DFT results

crystal  system  theory  remark  energy of adsorption before the reaction step (negative if bound) [eV]
(0001) face of beta-Si3N4 bearing 6.0 fluorine atoms and 6.0 NH per square nanometer  etch step (*N)2(*NH)SiF + Cl(g) → (*N)2SiClF + *NH• (Cl• breaking the Si-N back bond (to *NH), from the Si side), cell area 1.50 nm²  HSE06-D3(BJ)//r²SCAN+rVV10 with a ωB97M-V cluster correction  not checked against measurements; the gas has taken charge in one state, which semilocal DFT tends to put too low; without the halogen atom's spin-orbit coupling  0.01